Simulation summary

crystal, case, theory, remark, Zr 3d5/2 XPS binding-energy shift relative to Zr bonded to 4 N in gas-phase tetrakis(dimethylamino)zirconium [eV], initial-state part of the Zr 3d5/2 shift (relative to Zr bonded to 4 N in gaseous Zr(NMe2)4) [eV], final-state (screening) part of the Zr 3d5/2 shift (relative to Zr bonded to 4 N in gaseous Zr(NMe2)4) [eV]
"hydroxylated monoclinic ZrO2(-111), with 4.5 bridging OH per nm²", "Zr atom (in C4H12N2Zr; bonded to 2 N, and to 4 O of the surface) of the adsorbed product of the step O-H* + O-Zr(NMe2)3* → (O)2Zr(NMe2)2* + HNMe2 (earlier: Zr(NMe2)4 binds at O-H and loses NMe2 as HNMe2), coverage 0.75 per nm²", r2SCAN ΔSCF on r2SCAN+rVV10 geometries, not checked against measurements; the product may have lower forms; less sure for a transition metal in a compound, -0.06, 0.76, -0.82